First-principles data

crystal	symmetry	case	method	density of states N(E) averaged over approximately EF ± 0.4 eV [states/eV per atom]	spin polarization near the Fermi level [%]	net spin magnetization integrated over the cell [Bohr magnetons]	largest atomic spin magnetic moment [Bohr magnetons]
Fe5Al8	I-43m	Ru substituting for Fe (13-fold site), 1 in 10	HISS	0.249	6.08	21.78	2.869